* monoclinic Sr$_{2}$Ni$_{6}$Sn in C2/m, No. 12: HSE06 V/N 16.8 Å³ per atom
* trigonal Sn$_{7}$Ge$_{7}$Si$_{2}$ in P3m1, No. 156, -2% equibiaxial strain in (10-10): PET-MAD-S 1.6 (machine-learned potential) V/N 27.2 Å³ per atom
* tetragonal YSc$_{4}$N$_{5}$ in I4/m, No. 87: PBEsol V/N 11.8 Å³ per atom
* monoclinic Pt$_{2}$NiAgCo$_{8}$ in P2/m, No. 10, -1% [010] uniaxial strain: r2SCAN V/N 12.3 Å³ per atom
* orthorhombic Pb$_{5}$Se$_{2}$S$_{2}$Te in Immm, No. 71: r2SCAN V/N 29.4 Å³ per atom
* orthorhombic GeSiCSn in I2$_{1}$2$_{1}$2$_{1}$, No. 24, +2% [010] uniaxial strain: PET-MAD-S 1.6 (machine-learned potential) V/N 18.1 Å³ per atom
* CaZn2Ga in R-3m: PET-OMAD-S (machine-learned potential) V/N 20.0 Å³ per atom
* monoclinic TaAs$_{2}$ in C2/m, No. 12: PBEsol V/N 17.7 Å³ per atom
* orthorhombic Hf$_{3}$Si in Cmcm, No. 63: SevenNet-0 (machine-learned potential) V/N 19.6 Å³ per atom
* tetragonal MgCu$_{2}$GeSe$_{4}$ in I-4, No. 82: r2SCAN V/N 22.6 Å³ per atom
* orthorhombic Sn$_{5}$S$_{3}$Te$_{2}$ in Immm, No. 71: r2SCAN V/N 27.6 Å³ per atom
* triclinic C$_{6}$H$_{4}$F$_{4}$Br$_{2}$P$_{2}$ in P-1, No. 2, at 1.5 gigapascals: rVV10 V/N 13.7 Å³ per atom